Simulation summary

regular Si-N bond adjacent to the Si₃N₄/Si(001) interface, 1.7 Å into the amorphous Si3N4 from interface 2, total charge 0, reaction: among the atoms of Si-N + H2, a step that breaks H-H and forms Si-H and N-H by r2SCAN+rVV10 (remark: one path at one site in one model; a more direct path may be much lower; not checked against measurements) -> transition-state energy relative to the isolated neutral site and gas-phase H₂ 3.13 eV